Calculated properties

With r2SCAN+rVV10, we obtain for V(NEtMe)4 adsorbed on bare Cu(111) (coverage 0.67 per nm², intact) a d_min(H_ads-Cu_surf) of 2.02 angstrom, a largest C-H bond length change upon adsorption of 0.026 angstrom and a largest C-N bond length change upon adsorption of -0.015 angstrom. With TASK, we obtain for O vacancy near the amorphous Al2O3/amorphous In3GaZn2O8 interface (5.2 Å into the amorphous In3GaZn2O8 from interface 2, at a site bonded to 2 In + 2 Zn) (remark: one site in one model; a metastable level in HSE06; the glass itself may hold the carrier; a lower structure may be missing; the same calculation in HSE06 missed its lab check) a +2/+1 trap level above the valence band edge of amorphous In3GaZn2O8 of 2.06 eV. Calculations on intact adsorbed ZrCl4 on amorphous Al2O3 bearing 7.2 fluorine atoms per square nanometer (coverage 0.90 per nm²) with r2SCAN on r2SCAN+rVV10 geometries (remark: one small patch, and a learned potential made the glass; the surface is metastable, as it has a lower form; a bond of the surface opens) yield a ΔE_vac relative to the adsorbate-free surface of 0.36 eV. Calculations on the H2O adsorption complex on an isolated two-dimensional WS2 single layer (coverage 0.72 per nm², intact) with RPBE-D3//r2SCAN+rVV10 (remark: not checked against measurements) yield an energy of adsorption, negative when adsorption is favorable of -0.15 eV. With r²SCAN, we obtain for Na on Al's site in wurtzite AlN [P63mc] (charge -2) (remark: such values missed their lab check) a N 1s BE(defective) − BE(pristine), initial state only, 3-atom mean for the lower-valued of 2 kinds of site at 2.2 Å from the defect centre of -2.26 eV, a N 1s BE(defective) − BE(pristine), initial state only, single atom, higher-valued of 2 kinds of site at 2.2 Å from the defect centre of -1.92 eV and a N 1s binding energy shift relative to defect-free bulk in the initial-state approximation (single atom 3.1 Å from the defect centre) of -0.84 eV. With RPBE on rescaled r2SCAN geometries, we obtain for a free-standing 3.04 nm thick (110) film of NiAl [Pm-3m] (15 atomic layers) (remark: this method missed its lab check on elements' work functions) a workfunction ϕ of 4.65 eV. With PBEsol, we obtain for interstitial C at the asymmetric 53° GB in hexagonal close-packed Ru with boundary planes (12 -10 -2 3)/(-4 -6 10 13) (site ranked 104 of 123 from the most stable by a learned potential, 0.77 solute atoms per nm²) (remark: not checked against measurements) a binding energy relative to the solute's most stable bulk Ru site, negative when bound of 0.26 eV. Calculations on the Cu interstitial (Cu_i) in low quartz (SiO2) (in the lowest form on its migration path) with PBEsol (remark: not checked against measurements) yield a lowest principal value of the defect elastic dipole, q = +1, Fermi energy at the valence-band maximum (expansion positive) of 0.4 eV, an elastic dipole tensor, middle principal component, q = +1, EF at VBM, positive if the defect expands the lattice of 0.8 eV and an elastic dipole tensor, max. principal value (q = +1, EF at VBM, > 0 for expansion) of 2.7 eV.